First-principles data

orthorhombic TaK3S2Se2 (space group Fmm2), in the Rb3TaS2Se2 lattice | MN12-SX | computed smallest direct gap 2.944 eV
orthorhombic SnTiBa2O6 (space group Amm2) | DD-PBE0 | computed smallest direct gap 4.512 eV
tetragonal Al2In2PAs3 (space group P-4m2), under biaxial strain of +1% in the (110) plane | HSE | computed smallest direct gap 1.534 eV | energy relative to the unstrained cell 1.577 meV/atom | mean in-plane stress, positive in tension 1.004 GPa
monoclinic Zn2Mg2TeS3 (space group Cm) | TPSSh | computed smallest direct gap 2.034 eV
tetragonal ScSr2O3H (space group I4mm) | DFT-LDA | computed smallest direct gap 4.107 eV
trigonal SnCdSeO6 (space group P312) | DFT-LDA | computed smallest direct gap 1.486 eV
monoclinic LaAcK2O4 (space group P2/m) | DFT-LDA | computed smallest direct gap 3.340 eV
InAlPAs (space group Pmm2), +1.5% uniaxial strain along [001], other dimensions held | M05 | computed smallest direct gap 2.334 eV
Ag2HgSiS3Te (space group Cm) | mBEEF | computed smallest direct gap 0.893 eV
rhombohedral Ga2Al2ScN5 (space group R3m) | HSE | computed smallest direct gap 3.743 eV
triclinic ZnAgCuSiSTe3 (space group P1), under biaxial strain of +1.6% in the (001) plane | r²SCAN | computed smallest direct gap 0.529 eV
orthorhombic CdMgSSe (space group Pmm2), under 1.5 GPa | HSE | computed smallest direct gap 2.721 eV